When an additional Ar atom in a-Ta₃₆Si₁₄N₅₀ (in one cell, at the most stable site, with nearby atoms N 2.55, N 2.57, N 2.80, N 2.81, Si 2.82, N 2.85, Si 2.89, Ta 3.05, Ta 3.14, Ta 3.25, Ta 3.41, Ta 3.55, Ta 3.74, Ta 3.88 Å away) is calculated with r2SCAN (remark: a learned potential made the glass), the vibrational frequency of Ar in the fixed host (lowest of three modes) is 142 cm⁻¹, the vibrational frequency of Ar in the fixed host (middle of three modes) is 194 cm⁻¹ and the vibrational frequency of Ar in the fixed host (highest of three modes) is 326 cm⁻¹.